Computed values

Task: estimate the r2SCAN result for MgCd4O5 (space group I4/m).
Answer: electron Frohlich coupling 1.07, electron polaron binding 56 meV, electron polaron mass 0.22 m_e, hole Frohlich coupling 2.98, hole polaron binding 161 meV and mean longitudinal polar phonon 51 meV